Computed values

PBE0-D3(BJ) predicts that the gas-phase reaction Al(dmap)(CH3)2 → Al(dmap) + C2H6 (dmap: 1-dimethylamino-2-propoxide) (remark: not checked against measurements) has a reaction enthalpy at 298 K of 166.3 kJ/mol and a reaction entropy at 298 K and 1 bar of 148 J/(mol K).
optB86b-vdW on r²SCAN geometries gives interstitial Ni diffusion in ditantalum nitride (#162) (remark: not checked against measurements) a migration barrier (within the (001) plane) of 1.98 eV, a migration barrier (in all three dimensions) of 3.00 eV and a solution energy at the highest saddle (against bulk Ni) of 5.07 eV.
transition-state theory on PBE0-D3(BJ)//ωB97M-V predicts that the gas-phase reaction AlHMe2 + HF → AlMe2F + H2 (remark: not checked against measurements; the reactants first form a complex; the barrier from the reactants' complex may be much higher) has a log10 of the rate per molecule in s⁻¹ under 100 Pa of the co-reactant (300 °C) of 6.7 and a log10 of the rate per molecule in s⁻¹ under 100 Pa of the co-reactant (400 °C) of 6.1.
RPBE + a Boltzmann size-effect model gives RhB (P63/mmc) (averaged over orientations, single crystal with fully diffuse surfaces) (remark: not checked against measurements; its bulk resistivity comes from a calculation that missed its lab check) a square-wire resistivity at 295 K (5 nm wide) of 47.1 μΩ cm, a square-wire resistivity at 295 K (10 nm wide) of 27.9 μΩ cm, a square-wire resistivity at 295 K (20 nm wide) of 18.0 μΩ cm and a square-wire resistivity at 295 K (50 nm wide) of 12.1 μΩ cm.
r²SCAN+SOC + Boltzmann transport with a constant relaxation time gives Bi2CoHf6 (#189) (crystal structure from r2SCAN) (remark: the same calculation in r2SCAN missed its lab check on Hall coefficients for a constant mean free path; so anisotropic that a polycrystal's value can lie far from the mean) an ordinary weak-field Hall coefficient at 295 K (negative if electron-like) (field along a) of -2.10 ×10⁻¹⁰ m³/C, an ordinary weak-field Hall coefficient at 295 K (negative if electron-like) (field along c) of 39.4 ×10⁻¹⁰ m³/C and an ordinary weak-field Hall coefficient at 295 K (negative if electron-like) (averaged over directions) of 11.7 ×10⁻¹⁰ m³/C.
transition-state theory on ωB97M-V//r²SCAN+rVV10 gives the reaction CHO2* + H* → HCOOH at a full inhibitor layer of HCOOH (bound by HCOOH + OH* → CHO2* + H2O; 4.5 per nm²) on non-crystalline Al2O3 with 7.2 surface OH groups per square nanometer (1.11 nm² surface unit cell) (remark: r2SCAN+rVV10 missed its lab check on layers' densities and losses; one patch of a glass that a learned potential made; other bonds change too; the loss may only thin the layer; the slab has a lower form) a log10 of the net rate per site in s⁻¹, ignoring competing reactions (150 °C) of 0.1, a log10 of the net rate per site in s⁻¹, ignoring competing reactions (250 °C) of 2.8, a log10 of the net rate per site in s⁻¹, ignoring competing reactions (350 °C) of 4.5 and a log10 of the net rate per site in s⁻¹, ignoring competing reactions (450 °C) of 5.7.
transition-state theory on rev-vdW-DF2//r²SCAN+rVV10 gives the reaction MoCl5 → MoCl4* + Cl* at a full inhibitor layer of acetylacetone (enol) (bound by Hacac → C5H7O2* + H*; 2.6 per nm²) on bare C54 TiSi2(001) surface (surface cell area 1.57 nm², p = 10 Pa) (remark: not checked against measurements; an unconfirmed saddle; each molecule is taken to wait as the bound ion; its electronic state is in doubt; other bonds change too; the inhibitors move aside, over an unknown barrier; the slab has a lower form; with estimated vibrations) a log10 of the reverse rate constant in s⁻¹ (400 °C) of 10.5.
PBE0-D3(BJ)/SMD//B3LYP-D4 gives the aqueous cleavage of the Si-H bond of SiH2(SiH3)-H (a cluster model of silicon) by HF2⁻ (3 further explicit waters, etchant at 1 mol/L, associative path) (remark: this method missed its lab check) a Gibbs energy barrier at 25 °C (largest rise from the reactants or any minimum reached first) of 72.0 kJ/mol and a log10 of the Eyring rate per bond in s⁻¹ (25 °C, 1 mol/L of etchant) of 0.2.
r2SCAN predicts that a free-standing [110] NW (diameter 1.28 nm) of tantalum arsenide (#109) (longitudinal transport at 300 K, one 36-atom Ta18As18 unit per period) (remark: not checked against measurements; partly reconstructed from the ideal cut; the k-mesh may miscount a channel) has a ballistic conductance of 3.62 G₀, a ballistic conductance per cross-sectional area of 0.219 ×10¹⁵ S/m², a ratio to the bulk's ballistic conductance per area of 4.99 and a ratio to the bulk's conductivity (at the same constant relaxation time) of 1.93.
PBEsol predicts that Si segregated at the Σ9 (221)[1-10] symmetric tilt grain boundary in fcc Ir (one solute per 0.89 nm² of boundary area) (remark: only its sign in r2SCAN was checked against measurements) has a Rice-Wang change in the work of separation per solute atom (negative if embrittling) (solute at its most stable site on either fracture surface) of -1.08 eV.
r²SCAN+rVV10 predicts that polar orthorhombic (Pca21) Hf0.5Zr0.5O2 with La on 6.25% of the cation sites and compensating vacancies on 1.56% of the O sites (clamped to the polar phase's (111) plane at -2% biaxial strain, in its own lowest orientation, one quasi-random Hf15Zr15La2O63 cell) (remark: not checked against measurements) has an energy relative to the polar Pca21 film of 0.0 meV per formula unit.
r²SCAN+rVV10 gives wurtzite-structure AlN containing 8.33 at.% zinc and 4.17 at.% vanadium relative to total cations (unstressed, disorder represented by a single Al42Zn4V2N48 quasirandom cell) an effective coordination number of N of 3.9 and a mean bond length of N of 1.891 Å.